{"formula": "tetragonal CoPtNi2Si4", "sg": "I4mm", "case": "biaxially strained by +2.4% in the (001) plane", "xc": "optB88-vdW", "theoretical band gap [eV]": 0.00}
{"formula": "monoclinic C3H3BrN2Se3", "sg": "P21/m", "xc": "HSE06+D3", "theoretical band gap [eV]": 2.27}
{"formula": "orthorhombic C4H6N2Te2Ge", "sg": "Pmmn", "xc": "DD-r2SCANH", "theoretical band gap [eV]": 5.26}
{"formula": "triclinic NaSO4", "sg": "P-1", "xc": "DD-r2SCANH", "theoretical band gap [eV]": 10.06}